## TlNi(BO3)2 (R-3)
r²SCAN+U shifted to the HSE06 gap results
refractive index in the long-wavelength limit: 2.40
high-frequency relative permittivity: 5.75
RI at 589 nm: 2.92
long-wavelength Δn: 0.636
optical anisotropy Δn (589 nm): 1.347
E_onset (direct absorption, α = 1/μm): 1.81 eV

## CsCrUO6 (P21/c)
r²SCAN+U results
electron occupation of the 5f subshell per uranium atom: 2.5
normalized first moment of the occupied U 5f projected density of states about the VBM: -2.29 eV
electron occupation of the 2p subshell per oxygen atom: 4.6
normalized first moment of the occupied O 2p projected density of states about the VBM: -2.98 eV

## Ba3Y2H2O5 (Imm2)
r²SCAN + spin-orbit coupling results
Eg (r2SCAN+SOC): 4.05 eV

## VFeIrPt (Pmmm)
r²SCAN results
net magnetic moment μ: 0.4 Bohr magnetons per atom

## LaThTaN4 (I4mm, tetragonal)
r²SCAN results
electron occupation of the 5d subshell per lanthanum atom: 1.5
normalized first moment of the occupied La 5d projected density of states about the VBM: -2.63 eV
electron occupation of the 4f subshell per lanthanum atom: 0.2
normalized first moment of the occupied La 4f projected density of states about the VBM: -1.67 eV
electron occupation of the 6d subshell per thorium atom: 1.6
normalized first moment of the occupied Th 6d projected density of states about the VBM: -3.07 eV

## ZrTiZn6 (P-6m2, hexagonal)
r²SCAN results
magnitude of e²qQ/h at the Ti site: 8.60 MHz
highest zero-field quadrupole resonance frequency of the Ti nuclei: 1.84 MHz

## Ca3Mg4Ge4 (Immm, orthorhombic)
r²SCAN results
mean Bader atomic volume of calcium: 15.1 Å^3
mean Bader atomic volume of magnesium: 7.4 Å^3
mean Bader atomic volume of germanium: 42.8 Å^3

## La2Ag4ZnAl3 (P-4m2, tetragonal)
r²SCAN results
real part ε1 of the complex permittivity for 633 nm light: -5.1
Im(ε) at 633 nm: 15

## Sr5Ga3 (I4/mcm, tetragonal)
r²SCAN results
rigidity modulus: 12.8 GPa
Young modulus: 32.8 GPa
transverse contraction ratio: 0.29
ρ_calc: 3.79 g/cm3
hydrostatic bulk modulus: 25.6 GPa
A^U: 1.8

## brianite (Na2CaMg(PO4)2)
r²SCAN results
magnitude of e²qQ/h at the Mg site: 3.75 MHz
highest zero-field quadrupole resonance frequency of the Mg nuclei: 1.12 MHz

## BaTi3Bi4 (Fmmm, orthorhombic)
r²SCAN+rVV10 results
Drude plasma frequency: 2.31 eV
rms band velocity at the Fermi level: 4.03 ×10⁵ m/s
product of electrical resistivity ρ and carrier mean free path λ: 37.2 ×10⁻¹⁶ Ω m²
minimum unscreened plasma frequency: 0.49 eV
largest principal value of ωp: 2.83 eV
best-axis ρλ: 25.1 ×10⁻¹⁶ Ω m²

## La2AuGa3Al4 (P-4m2, tetragonal)
r²SCAN results
mean Bader atomic volume of lanthanum: 23.1 Å^3
mean Bader atomic volume of gold: 30.0 Å^3
mean Bader atomic volume of gallium: 26.9 Å^3
mean Bader atomic volume of aluminum: 11.9 Å^3

## PtGa2Al6 (Immm, orthorhombic)
r²SCAN results
electron occupation of the 5d subshell per platinum atom: 9.0
EF-referenced center of mass of the occupied Pt 5d partial DOS: -5.11 eV
electron occupation of the 4s subshell per gallium atom: 1.0
EF-referenced center of mass of the occupied Ga 4s partial DOS: -7.67 eV
electron occupation of the 4p subshell per gallium atom: 2.7
EF-referenced center of mass of the occupied Ga 4p partial DOS: -3.96 eV

## KLuNiO3 (Cmcm, orthorhombic)
r²SCAN+U results
net magnetic moment μ: 0.0 Bohr magnetons per atom

## potassium lead tribromide (KPbBr3) (R3c, rhombohedral)
HSE06 results
calculated energy band gap: 3.3 eV

## Ce6IrBr10 (P-1)
r²SCAN+U results
E_hull: 0.0 meV atom⁻¹
ρ_calc: 4.96 g/cm3